Computed values

When the recoil ejection of AlCl(OH2) from the surface of HCl-modified (3.6 nm⁻²) reconstructed a-Al2O3 surface with OH (T = 0 K, supercell area 1.11 nm², outward normal recoil of the whole AlCl(OH2) species, with its Al atom 1.47 Å deeper than the topmost atom and 3 Al–O bonds to the surface) is calculated with r²SCAN molecular dynamics (remark: not checked against measurements; may be off, as the trajectory didn't conserve energy well; a learned potential made the glass), the outward kinetic energy left to the AlCl(OH)2 once it has escaped (estimated after a recoil of 10.38 eV) is 0.15 eV.